CH2N(CH2)NH2 adsorbed on Cu(111)
functional: rev-vdW-DF2
minimum adsorbate–surface C–Cu distance: 2.08 Å
minimum adsorbate–surface N–Cu distance: 2.13 Å
internal C-N bond length of the adsorbate: 1.42 Å
intramolecular N–N bond length of the adsorbed species: 1.43 Å